First-principles data

Calculations on an O atom (bonded to 2 In, 1 Ga and 1 Zn; 3.40 Å from the defect) at an O vacancy (charge 0; the missing O was bonded to 2 In and 1 Ga; nearest metals Ga at 1.9 Å, In at 1.9 Å, In at 2.4 Å, Zn at 3.3 Å and Zn at 3.4 Å) in amorphous InGaZnO4 with a low mass density of 4.75 g cm⁻³ with DFT-r2SCAN (remark: such values missed their lab check; a learned potential made the glass; the structure isn't a minimum in HSE06) yield a quadrupole coupling C_Q of ¹⁷O of 1.16 MHz and a field-gradient asymmetry η of 0.48.